[r²SCAN] ZnCaO2(101) [Pnma, No. 62]: valence band maximum below the vacuum level = 4.64 eV
[r2SCAN+rVV10] ilmenite-type BiNaO3(0001): valence band maximum below the vacuum level = 6.04 eV
[r2SCAN+rVV10] Sn2K2Se5(110) [C2/c, No. 15]: valence band maximum below the vacuum level = 5.22 eV
[r²SCAN] Pr2O2S(01-11) [P-3m1, No. 164] (remark: 4f levels left out): valence band maximum below the vacuum level = 5.19 eV
[r2SCAN+rVV10] AlGaSb2(110) [I-42d, No. 122]: valence band maximum below the vacuum level = 4.90 eV
[r2SCAN+U] MoCaBaF7(12-1) [P21/c, No. 14]: valence band maximum below the vacuum level = 5.83 eV
[r²SCAN] BiCaO2Cl(100) [P21/m, No. 11]: valence band maximum below the vacuum level = 6.69 eV
[r²SCAN] InF3(01-15) [R-3c, No. 167]: valence band maximum below the vacuum level = 9.23 eV
[r2SCAN+U] MnLa3LiO7(001) [P21/m, No. 11]: valence band maximum below the vacuum level = 4.61 eV
[r²SCAN] Hf4BaN6(001) [P21/m, No. 11]: valence band maximum below the vacuum level = 1.31 eV
[r²SCAN] Ga2InAs3(010) [Cc, No. 9]: valence band maximum below the vacuum level = 5.08 eV
[r²SCAN] InLuO3(11-20) [P63cm, No. 185]: valence band maximum below the vacuum level = 5.95 eV
[r²SCAN] Mo4UNa6O18(001) [P-1, No. 2]: valence band maximum below the vacuum level = 7.29 eV
[r²SCAN] Y2Be2SiO7 [P-421m], (100) surface: valence band maximum below the vacuum level = 5.99 eV
[r²SCAN] SrAl2O4 [Cmcm], (130) surface: valence band maximum below the vacuum level = 4.61 eV
[r2SCAN+rVV10] Cs2PbO2 [P-1], (011) surface: valence band maximum below the vacuum level = 3.16 eV
[r2SCAN+rVV10] NiBa3O4(0001) [R-3c, No. 167]: valence band maximum below the vacuum level = 2.94 eV
[r²SCAN] W2AgTmO8(010) [P2/c, No. 13] (remark: 4f levels left out): valence band maximum below the vacuum level = 6.38 eV
[r²SCAN] Hf2TiO6 [P42/mnm], (110) surface: valence band maximum below the vacuum level = 7.75 eV
[r2SCAN+rVV10] In2CaSe4(011) [Cccm, No. 66]: valence band maximum below the vacuum level = 6.37 eV
[r2SCAN+rVV10] Bi2CaO4(001) [C2/m, No. 12]: valence band maximum below the vacuum level = 5.83 eV
[r2SCAN+rVV10] Ca2CdAs2 [Cmc21], (130) surface: valence band maximum below the vacuum level = 3.64 eV
[r2SCAN+rVV10] CuHo2KSe4(130) [Cmcm, No. 63] (remark: 4f levels left out): valence band maximum below the vacuum level = 4.55 eV
[r2SCAN+D4] SbSiTe3(0001) [R-3, No. 148]: valence band maximum below the vacuum level = 4.95 eV